Computed values

- Cu2In9N8 (space group I-4m2): r²SCAN optical transmission window width above the lowest-energy plasmon 0.08 eV, spectral bandwidth of optical hyperbolicity 0.14 eV, chroma √(a*² + b*²) 5, L* 60, a* 1, b* color value (+ yellow, − blue) 5
- Mg4Pd3CuGeSb3 (space group R3m): r²SCAN+rVV10 optical transmission window width above the lowest-energy plasmon 0.00 eV, spectral bandwidth of optical hyperbolicity 0.00 eV, chroma √(a*² + b*²) 50, L* 53, a* 49, b* color value (+ yellow, − blue) -12
- Y2Hg9Ge4F24 (space group No. 147): r²SCAN+D4 optical transmission window width above the lowest-energy plasmon 0.00 eV, visible light transmission (VLT) at 10 nm film thickness 69 %, spectral bandwidth of optical hyperbolicity 0.52 eV, chroma √(a*² + b*²) 11, L* 53, a* 8
- Sr3Ag8TiNb3O13 (space group No. 129): r²SCAN+rVV10 optical transmission window width above the lowest-energy plasmon 1.06 eV, spectral bandwidth of optical hyperbolicity 0.87 eV, chroma √(a*² + b*²) 63, L* 63, a* 14, b* color value (+ yellow, − blue) 61
- RbB4N4 (space group No. 187): r²SCAN+rVV10 optical transmission window width above the lowest-energy plasmon 3.53 eV, spectral bandwidth of optical hyperbolicity 0.21 eV, chroma √(a*² + b*²) 48, L* 32, a* 40, b* color value (+ yellow, − blue) 26
- Mg2CoH6 (space group No. 225): r²SCAN optical transmission window width above the lowest-energy plasmon 0.00 eV, spectral bandwidth of optical hyperbolicity 0.00 eV, chroma √(a*² + b*²) 33, L* 43, a* 33, b* color value (+ yellow, − blue) -1
- CaScO2 (space group No. 227): r²SCAN optical transmission window width above the lowest-energy plasmon 3.08 eV, spectral bandwidth of optical hyperbolicity 0.00 eV, chroma √(a*² + b*²) 52, L* 90, a* -9, b* color value (+ yellow, − blue) 51
- MgHf6N8 (space group No. 225): r²SCAN optical transmission window width above the lowest-energy plasmon 0.78 eV, spectral bandwidth of optical hyperbolicity 0.00 eV, chroma √(a*² + b*²) 27, L* 36, a* -3, b* color value (+ yellow, − blue) -27
- NaSrCa2Nb4O12 (space group Pm): r²SCAN optical transmission window width above the lowest-energy plasmon 2.56 eV, spectral bandwidth of optical hyperbolicity 0.00 eV, chroma √(a*² + b*²) 49, L* 29, a* 49, b* color value (+ yellow, − blue) 3
- YSc2O4 (space group No. 63): r²SCAN optical transmission window width above the lowest-energy plasmon 3.54 eV, spectral bandwidth of optical hyperbolicity 0.61 eV, chroma √(a*² + b*²) 49, L* 50, a* 23, b* color value (+ yellow, − blue) 43
- Cu3MgS8 (space group No. 148): r²SCAN optical transmission window width above the lowest-energy plasmon 0.00 eV, spectral bandwidth of optical hyperbolicity 0.00 eV, chroma √(a*² + b*²) 21, L* 45, a* -6, b* color value (+ yellow, − blue) -20
- ZnB4N4 (space group P-3m1): r²SCAN+rVV10 optical transmission window width above the lowest-energy plasmon 0.57 eV, spectral bandwidth of optical hyperbolicity 1.23 eV, chroma √(a*² + b*²) 13, L* 49, a* -7, b* color value (+ yellow, − blue) -11
- KBaSr2Ca4Nb8O24 (space group Pmmm): r²SCAN optical transmission window width above the lowest-energy plasmon 2.62 eV, spectral bandwidth of optical hyperbolicity 0.00 eV, chroma √(a*² + b*²) 69, L* 42, a* 63, b* color value (+ yellow, − blue) 28
- Cu3GaS4 (space group No. 121): r²SCAN optical transmission window width above the lowest-energy plasmon 0.43 eV, spectral bandwidth of optical hyperbolicity 0.00 eV, chroma √(a*² + b*²) 19, L* 30, a* 16, b* color value (+ yellow, − blue) -9
- HfN (space group No. 194): r²SCAN optical transmission window width above the lowest-energy plasmon 0.00 eV, spectral bandwidth of optical hyperbolicity 0.00 eV, chroma √(a*² + b*²) 8, L* 85, a* 0.00, b* color value (+ yellow, − blue) 8
- Ca3Sc4O8 (space group No. 166): r²SCAN optical transmission window width above the lowest-energy plasmon 3.46 eV, spectral bandwidth of optical hyperbolicity 0.00 eV, chroma √(a*² + b*²) 56, L* 33, a* 49, b* color value (+ yellow, − blue) 27
- Tl2HgCdO4 (space group No. 123): r²SCAN optical transmission window width above the lowest-energy plasmon 0.00 eV, spectral bandwidth of optical hyperbolicity 0.19 eV, chroma √(a*² + b*²) 15, L* 44, a* 9, b* color value (+ yellow, − blue) -12
- Sc2SCl2 (space group No. 164): r²SCAN+rVV10 optical transmission window width above the lowest-energy plasmon 2.42 eV, spectral bandwidth of optical hyperbolicity 1.17 eV, chroma √(a*² + b*²) 11, L* 75, a* 5, b* color value (+ yellow, − blue) -10
- BaSeF (space group No. 12): r²SCAN optical transmission window width above the lowest-energy plasmon 0.49 eV, spectral bandwidth of optical hyperbolicity 1.84 eV, chroma √(a*² + b*²) 56, L* 53, a* 42, b* color value (+ yellow, − blue) 37
- Ca4NdO5 (space group No. 12): r²SCAN optical transmission window width above the lowest-energy plasmon 3.12 eV, spectral bandwidth of optical hyperbolicity 0.48 eV, chroma √(a*² + b*²) 51, L* 44, a* 38, b* color value (+ yellow, − blue) 34
- Sc2ZrN3 (space group No. 71): r²SCAN+rVV10 optical transmission window width above the lowest-energy plasmon 0.61 eV, spectral bandwidth of optical hyperbolicity 0.00 eV, chroma √(a*² + b*²) 60, L* 38, a* 56, b* color value (+ yellow, − blue) -19
- Y2ZrN3 (space group No. 12): r²SCAN optical transmission window width above the lowest-energy plasmon 0.71 eV, spectral bandwidth of optical hyperbolicity 0.00 eV, chroma √(a*² + b*²) 52, L* 34, a* 46, b* color value (+ yellow, − blue) -24
- CaBi3O6 (space group No. 148): r²SCAN optical transmission window width above the lowest-energy plasmon 0.13 eV, spectral bandwidth of optical hyperbolicity 1.14 eV, chroma √(a*² + b*²) 2, L* 47, a* -1, b* color value (+ yellow, − blue) 2
- Cu3AlS4 (space group No. 121): r²SCAN optical transmission window width above the lowest-energy plasmon 0.37 eV, spectral bandwidth of optical hyperbolicity 0.00 eV, chroma √(a*² + b*²) 9, L* 30, a* 9, b* color value (+ yellow, − blue) -1